Task: estimate the DFT-r2SCAN result for Au5CaY4 [#123].
Answer: reflectivity at 450 nm 28 %, reflectivity at 550 nm 41 %, reflectivity at 633 nm 58 % and reflectivity at 650 nm 61 %

Q: What does DFT-r2SCAN give for AgMg2Pd5 [#55]?
A: The reflectivity at 450 nm is 57 %, the reflectivity at 550 nm is 55 %, the reflectivity at 633 nm is 56 % and the reflectivity at 650 nm is 56 %.

Task: estimate the DFT-r2SCAN result for antiperovskite Co3NPd.
Answer: reflectivity at 450 nm 47 %, reflectivity at 550 nm 59 %, reflectivity at 633 nm 55 % and reflectivity at 650 nm 55 %

Q: What does DFT-r2SCAN give for La4Al [I4/m]?
A: The reflectivity at 450 nm is 71 %, the reflectivity at 550 nm is 70 %, the reflectivity at 633 nm is 69 % and the reflectivity at 650 nm is 69 %.